Within DFT (PBEsol), Ag3PS4 (space group I-42m) (remark: doubtful) is found to have a hole mass (harmonic mean over directions) of 0.719 m_e.